tetragonal Ti2N (P4_2/mnm), In_N center, chemical potentials bounded by the elemental phases or spontaneous vacancy formation, competing compounds not considered by PBEsol on r²SCAN geometries (remark: not checked against measurements) -> solution energy (Ti-rich, In from bulk In) 5.93 eV, solution energy (N-rich, In from bulk In) 10.35 eV
interstitial indium near the interface between amorphous SiO2 and amorphous InGaZnO4 in model 2, host a-SiO2, depth from interface 1: 0.6 Å, bonded neighbors: 6 O at q = +3, 6 O at q = +1 by DFT-r2SCAN (remark: one site in one model; one charge is only metastable; includes a wider rearrangement of the stack; not converged with the cell's size; the same calculation in HSE06 missed its lab check) -> transition level above valence band of amorphous InGaZnO4 (+3/+2) 2.21 eV, transition level above valence band of amorphous InGaZnO4 (+3/+1) 1.58 eV
cubic BP, Au_B center by DFT-r2SCAN (remark: the spin is unsure) -> unpaired electrons (charge +2) 0.0, unpaired electrons (charge +1) 1, unpaired electrons (charge 0) 0.0, unpaired electrons (charge -1) 1, local moment on the Au atom (charge +1, in its PAW sphere) 0.17 μB, local moment on the Au atom (charge -1, in its PAW sphere) 0.18 μB
amorphous Ga-Zn oxide (Ga:Zn = 1:2), O atom (bonded to 1 Ga and 2 Zn; 2.89 Å from the defect) at an O vacancy holding two H (charge +2; as one H on metal and a hydroxyl; the missing O was bonded to 1 Ga and 3 Zn; nearest metals Zn at 1.7 Å, Zn at 2.0 Å, Zn at 2.9 Å, Ga at 3.0 Å and Zn at 3.1 Å) by DFT-r2SCAN (remark: such values missed their lab check; a learned potential made the glass; includes a lasting rearrangement of the glass) -> quadrupole coupling C_Q of ¹⁷O 5.32 MHz, field-gradient asymmetry η 0.22
amorphous indium-gallium oxide (1:5 In:Ga), O atom (of a hydroxyl; neighbours Ga at 2.02 Å (which has 5 O), Ga at 2.15 Å (5 O), In at 2.32 Å (6 O); H at 0.991 Å; 0.99 Å from the defect) at interstitial H (charge +1; as a hydroxyl; nearest metals Ga at 2.5 Å, Ga at 2.6 Å, In at 2.8 Å, Ga at 2.8 Å and Ga at 2.8 Å), 1 eV line broadening, absolute energy scale set by the measured peak of ZnO by r²SCAN with half a core hole (remark: such values missed their lab check; a learned potential made the glass; includes a lasting rearrangement of the glass) -> onset of the O K-edge absorption (where the cross-section reaches 0.25 Mb) 533.67 eV, centroid of the O K-edge absorption (over 528 to 548 eV) 540.38 eV, peak energy of the O K-edge absorption (1st of 2 peaks) 536.4 eV, peak energy of the O K-edge absorption (2nd of 2 peaks) 541.2 eV
isolated Pt adatom on Mo(110) under 3% biaxial compressive strain by r²SCAN+rVV10 -> distance to the nearest Mo atom (at the easiest hop's saddle) 2.47 Å, height above the clean surface's outermost atom (at the easiest hop's saddle) 2.02 Å, Bader charge (at the easiest hop's saddle) -0.75 e, magnitude of its Hirshfeld spin moment (at the easiest hop's saddle) 0.00 μB
one F atom on defective freestanding ML 1H-MoS2 (single S vacancy in the top plane) by r²SCAN+rVV10 (remark: barely checked against measurements) -> binding energy (at its deepest site, against the free atom, positive if bound) 4.46 eV, energy relative to ½ F2 (at its deepest site) -3.61 eV, energy relative to an adatom on the pristine sheet (at its deepest site) -3.08 eV
C (Fd-3m), N on C's site next to O on C's site, charge 0, Cs symmetry by DFT-r2SCAN -> mean distance from O to 2 C neighbours (for the defect's O) 1.402 Å, mean distance from N to 3 C neighbours (for the defect's N) 1.449 Å, net spin moment 1 μB
amorphous In2O3, O atom (bonded to 4 In; 3.40 Å from the defect) at an O vacancy with one H 2.8 Å away (charge -1; as H on metal; the missing O was bonded to 4 In; the metals nearest to the vacant site are In at 1.8 Å, In at 2.1 Å, In at 2.1 Å, In at 2.6 Å and In at 3.7 Å) by DFT-r2SCAN (remark: such values missed their lab check; a learned potential made the glass; it may ionize in a larger cell; metals trap two of the electrons, and in HSE06 such forms are almost never as stable as charge +1; the sign means little, as η is near 1) -> quadrupole coupling C_Q of ¹⁷O -1.92 MHz, field-gradient asymmetry η 0.94
silicon (111) surface, initially bare with a (2×2) adatom and rest-atom structure, with 11.7 × 10¹⁴ I atoms/cm² adsorbed, reaction I(g) → I(surface), 1.53 nm² surface cell by RPBE//r²SCAN+rVV10 (remark: r2SCAN+rVV10 missed its lab check on metals; a rebuilt layer, which a real surface needn't reach) -> mean reaction energy (from zero up to this coverage) -1.69 eV
Pca2₁ ZrO2 with Ca on 6.25% and Mo on 6.25% of the cation sites, cell and ions relaxed to zero stress, single Zr28Ca2Mo2O64 SQS cell by HSE06 on r²SCAN+rVV10 geometries (remark: not checked against measurements) -> calculated band gap (counting any defect levels) 3.2 eV
otherwise H-covered Si(001)-2×1, with its top layer of Ge, reaction GeH2C4H9* → GeH3* + CH2C(CH3)2(g) (β-hydride elimination; the group's β H atom goes to the Ge atom that bore the alkyl) at the two atoms of one dimer (Ge-GeH2C4H9 and Ge-H), 2.36 nm² cell by r²SCAN+rVV10 (remark: not checked against measurements) -> reaction energy (to the separated products) 1.24 eV, reaction energy (to the adsorbed products, before desorption) 1.05 eV, desorption energy of the gaseous product 0.20 eV
monoclinic ZrO2 (P21/c), F on O's site next to F on O's site, charge +1, spin 1/2, on the O site with 3 Zr at a mean 2.09 Å and the O site with 3 Zr at a mean 2.09 Å, about C1 symmetry, nucleus: O with 4 Zr at 2.16 to 2.26 Å, 3.91 Å from the atom with the most spin by DFT-HSE06 -> isotropic ¹⁷O hyperfine coupling a -0.93 MHz, axial ¹⁷O hyperfine coupling b (A∥ = a + 2b) -2.57 MHz, quadrupole coupling eQVzz/h of ¹⁷O -0.57 MHz, field-gradient asymmetry η 0.40, net spin on the atom (in its Voronoi cell) 0.027 electrons, net p spin on the atom (in its PAW sphere) 0.009 electrons
orthorhombic ZrSi2 (Cmcm), one O atom captured by the Zr monovacancy, O adjacent to 2 Si by DFT-r2SCAN -> Bader charge of O -1.65 e, Bader volume of O 12.0 Å³
InGaZnO4, oxygen recoil atom, Ga/Zn-ordered layered cell with b shortest and c longest, coordinated by 1 Ga and 3 In, 182-atom cell, 0 K, kick direction [-0.05 1 0.05], 39° off the closest bond direction, missing the O atom 3.3 Å downrange by 0.5 Å, one MD trajectory at 15.7 eV recoil energy by DFT-r2SCAN (remark: not checked against measurements; may be off, as a trajectory didn't conserve energy well; may depend on the k-points and the cell's size) -> potential energy over the perfect crystal's (at the trajectory's highest frame) 11.72 eV
amorphous In-Ga-Zn oxide (In:Ga:Zn = 2:1:3), metal atom (of those within 4 Å) whose 1s level changes most at interstitial H (charge +1) by LAK ΔSCF on r²SCAN geometries (remark: not checked against measurements; a learned potential made the glass; some sites include a lasting rearrangement of the glass) -> scatter (1σ) of the core-level Ga 2p binding-energy shift (over 4 sites where that is Ga) 0.23 eV, scatter (1σ) of the core-level In 3d binding-energy shift (over 12 sites where that is In) 0.34 eV